Computed values

We ran PET-MAD-S 1.6 (machine-learned potential) on ordered Ga0.75Al0.25As0.5Sb0.5 (P3m1, No. 156) ((11-20) plane strained biaxially by -3%) (remark: without LO-TO splitting) and found that its highest-frequency Γ mode without LO–TO splitting is 388 cm-1.

We ran HSE06 on GaAl2As2Sb (Pm) (remark: without LO-TO splitting) and found that its highest-frequency Γ mode without LO–TO splitting is 367 cm-1.

We ran HSE06 on Ag2 Ge1 Hg1 S3 Se1 (Cm, No. 8) (remark: without LO-TO splitting) and found that its highest-frequency Γ mode without LO–TO splitting is 374 cm-1.

When In3AlP4 (I-42m) is calculated with PBEsol (remark: without LO-TO splitting), the highest-frequency Γ mode without LO–TO splitting is 414 cm-1.

We ran PBEsol on Mg1 O6 Sr5 (C2/m, No. 12) (under biaxial strain of +3% in the (100) plane, other dimensions fixed) (remark: without LO-TO splitting) and found that its highest-frequency Γ mode without LO–TO splitting is 422 cm-1.

We ran r2SCAN on trirutile ZnTa2O6 (remark: without LO-TO splitting) and found that its highest-frequency Γ mode without LO–TO splitting is 891 cm-1.

When Mg2 Pd3 Sc1 (P4/mmm, No. 123) is calculated with SG4 (remark: without LO-TO splitting), the highest-frequency Γ mode without LO–TO splitting is 307 cm-1.

We ran rVV10 on HfZrTiTe6 (P3m1) (remark: without LO-TO splitting) and found that its highest-frequency Γ mode without LO–TO splitting is 233 cm-1.

We ran r2SCAN on Si2 Sn1 (I41/amd, No. 141) ((001) plane strained biaxially by -2.25%) (remark: without LO-TO splitting) and found that its highest-frequency Γ mode without LO–TO splitting is 461 cm-1.

When Al1 Ni2 (I4/mmm, No. 139) is calculated with PBEsol (remark: without LO-TO splitting), the highest-frequency Γ mode without LO–TO splitting is 331 cm-1.

We ran PET-OMat-S (machine-learned potential) on Nb2Co (I4/mcm) (remark: without LO-TO splitting) and found that its highest-frequency Γ mode without LO–TO splitting is 291 cm-1.

When N2 O1 S3 (Cc, No. 9) (under 4 GPa) is calculated with r2SCAN+D3(BJ) (remark: without LO-TO splitting), the highest-frequency Γ mode without LO–TO splitting is 1086 cm-1.